Within r2SCAN meta-GGA, an O atom (bonded to 1 Ga and 3 Zn; 3.07 Å from the defect) at an O vacancy (charge 0; the missing O was bonded to 2 In and 2 Zn; nearest metals Zn at 1.7 Å, In at 1.9 Å, In at 2.1 Å, Zn at 2.6 Å and Zn at 3.2 Å) in InGaZnO4 quenched into the amorphous state at 270 K ps⁻¹ (remark: such values missed their lab check; a learned potential made the glass) is found to have a quadrupole coupling C_Q of ¹⁷O of -1.65 MHz and a field-gradient asymmetry η of 0.49.

Within r2SCAN meta-GGA, an O atom (of a hydroxyl; neighbours Ga at 1.89 Å (which has 4 O), Zn at 2.00 Å (4 O); H at 0.969 Å; 0.97 Å from the defect) at interstitial H (charge +1; as a hydroxyl; nearest metals Ga at 2.4 Å, Zn at 2.4 Å, Ga at 2.6 Å, In at 2.9 Å and Ga at 3.1 Å) in amorphous In-Ga-Zn-O (In:Ga:Zn = 1:3:6) (remark: such values missed their lab check; a learned potential made the glass) is found to have a quadrupole coupling C_Q of ¹⁷O of -6.56 MHz and a field-gradient asymmetry η of 0.70.